First-principles data

DFT-r2SCAN run on Cr4MnMgSe8 (space group F-43m, cubic) finished: isochoric specific heat at 298 K = 0.353 J/(g K)
DFT-r2SCAN run on antifluorite dirhodium phosphide finished: rms displacement along one axis at 298 K (Rh) = 0.061 Å, rms displacement along one axis at 298 K (P) = 0.064 Å
r2SCAN+rVV10 run on Ge3Te2Se (space group P3m1, trigonal) (remark: without LO-TO splitting) finished: top optical phonon = 192 cm⁻¹
DFT-r2SCAN run on alpha-stannous fluoride (space group C2/c, monoclinic) finished: rms displacement at 298 K (Sn, a) = 0.145 Å, rms displacement at 298 K (Sn, b) = 0.144 Å, rms displacement at 298 K (Sn, c) = 0.161 Å, rms displacement at 298 K (F, a) = 0.177 Å, rms displacement at 298 K (F, b) = 0.206 Å, rms displacement at 298 K (F, c) = 0.194 Å